Within PBE, the (0 1 0) surface of O$_{4}$TaW (space group Cmmm, no. 65) (10.7 Å thick film) is found to have a vacuum work function of 4.56 eV.

ordered SnS$_{1.25}$Se$_{0.75}$ (space group Pm, no. 6) was studied in MACE-MPA-0+D3(BJ) (machine-learned potential), where its volume per atom equals 23.4 Å^3/atom.

Within PBEsol, CuPt-ordered InP$_{0.5}$As$_{0.5}$ is found to have a heat of formation of -0.19 eV/atom.

Li$_{4}$Na$_{3}$O$_{4}$Rb (space group Pm, no. 6) was studied in PBEsol, where its static k value equals 11.5.